PBEsol + Kubo-Greenwood predicts that randomly distributed B_N substitutional defects in cubic TiN (space group #225) (2.9 defects per 100 lattice sites, i.e. 6% of the N sublattice, static lattice, directionally averaged) has a ρ_0 of 5.5 μΩ cm and a concentration-normalised residual resistivity of the defects of 1.9 μΩ cm per % of sites.